Computed values

1. Mg₅Rh₃ [I4/mmm]: r2SCAN average interband contribution to Im(ε) in the 800–2500 nm range 39
2. ScAu₂Zn₂ [I4/mmm]: r2SCAN volume-normalized absorption cross section of a small nanosphere in water (400–700 nm) 20 μm²/μm³, volume-normalized absorption cross section of a small nanosphere in water (700–1350 nm) 4.7 μm²/μm³
3. NiIr₃ [Cmmm]: r2SCAN reflectance at 450 nm 70 %, reflectance at 550 nm 74 %, reflectance at 633 nm 75 %, reflectance at 650 nm 76 %
4. K₂CdZn₂Te₄ [C2/m]: r2SCAN+rVV10 c-axis hole mass mh,c 0.31 m₀, b-axis hole mass mh,b 0.74 m₀, mh* (⊥ bc plane) 16 m₀
5. Mg₄Ir₂GaSi [P6̄m2]: r2SCAN shear modulus 57.1 GPa, Young's modulus E 146 GPa, transverse contraction ratio 0.28, ρ 7.06 g/cm3, incompressibility K 102 GPa, AU 0.31
6. V₂Ir₉Cu [P4/mmm]: r2SCAN absolute value of the nuclear quadrupole coupling constant of copper 3.90 MHz, highest zero-field quadrupole resonance frequency of the Cu nuclei 1.95 MHz
7. LiNpSbS4 [Imma]: r2SCAN+rVV10 Li–S nearest-neighbor distance 2.54 Å, Np–S nearest-neighbor distance 2.67 Å, Sb–S nearest-neighbor distance 2.73 Å
8. SrBe₂MnF₈ [C2/m]: r2SCAN+U shifted to the HSE06 gap direct absorption onset at α = 1 μm⁻¹ 8.25 eV, calculated offset of the absorption onset above the band gap 2.31 eV, direct absorption onset at α = 10 μm⁻¹ 9.75 eV, direct optical absorption coefficient α at λ = 589 nm 0.00 per μm, theoretical maximum power conversion efficiency of a 0.5 μm thick solar cell from direct absorption 0.0 %